First-principles data

Calculations on MgNb2N3 [P63/mcm, #193] with r2SCAN yield a shear modulus of 204 GPa and an elastic modulus of 492 GPa.

Calculations on ordered YGa0.5Al2.5 [I4/mmm, #139] with r2SCAN yield a magnetic moment per atom of 0.00 μB per atom.

With r2SCAN, we obtain for the (101) surface of Ba3Ag4Ga4 [Immm] a surface formation energy of 0.67 J m-2.

Calculations on CoMn4N5 [I4/m, #87] with r2SCAN yield a shear modulus of 124 GPa and an elastic modulus of 317 GPa.